When InGaPSb in P3m1 is calculated with DFT-PBEsol, the mean atomic volume is 26.9 Å³/atom. When Se$_{8}$Sn$_{3}$Zr in P-3m1, #164 is calculated with DD-r2SCANH, the calculated direct gap E$_{g}$,dir is 1.711 eV. When ZrRhSb in F-43m is calculated with DFT (LDA), the mean atomic volume is 20.2 Å³/atom. When Cu$_{2}$InPt$_{2}$Sn in I4mm, #107 is calculated with hybrid DFT (HSE06), the lowest zone-centre optic mode frequency (negative when imaginary) is 74.76 cm-1. When Ir$_{2}$Ni in P-3m1, #164 (-1% strain applied along the [11-20] axis) is calculated with DFT (r2SCAN), the magnetization M is 0.20 Bohr magnetons per atom. When Ag$_{3}$GaLa in Cm, #8 is calculated with DFT-PBEsol, the ΔH$_{f}$ is -0.28 eV atom⁻¹. We ran r2SCAN+SOC on AgCa$_{2}$In$_{4}$Pt in Amm2, #38 (remark: doubtful: it includes the strain energy of another functional's geometry) and found that its ΔH$_{f}$ is -0.61 eV atom⁻¹. We ran PET-OMAD-S (machine-learned potential) on Cd$_{2}$STe in P3m1, #156 and found that its G$_{VRH}$ is 11.95 GPa, its E$_{VRH}$ is 33.08 GPa, its C$_{11}$ is 65.65 GPa, its C$_{12}$ is 39.42 GPa, its C$_{13}$ is 34.32 GPa and its C$_{33}$ is 79.68 GPa. We ran DFT-PBEsol on SiTi$_{3}$ in Pm-3n, #223 and found that its D(E) averaged from about 0.2 eV below to about 0.2 eV above E$_{F}$ is 1.468 states/eV per atom. We ran MACE-MPA-0+D3(BJ) (machine-learned potential) on CaMgPt2O6 in R3 and found that its ΔH$_{f}$ is -1.60 eV atom⁻¹. When Br$_{2}$Cl$_{4}$Cs$_{2}$Hf in C2/m, #12 is calculated with vdW-DF2, the mean atomic volume is 34.0 Å³/atom. We ran DFT (r2SCAN) on MgSe$_{2}$Sn in R-3m, #166 and found that its G$_{VRH}$ is 31.59 GPa, its E$_{VRH}$ is 80.55 GPa, its C$_{11}$ is 96.89 GPa, its C$_{12}$ is 37.68 GPa and its C$_{13}$ is 42.41 GPa.